Formula; Symmetry; Theory; Incompressibility [GPa]
MgScAuPt; P4mm; DFT (PBEsol); 113
Hf2ZrIn3; Cmmm; DFT (PBEsol); 107
Hf4GeC3; Pm-3m; r2SCAN meta-GGA; 202
MgCdGe2P4; I-4; PET-OMAD-S (machine-learned potential); 70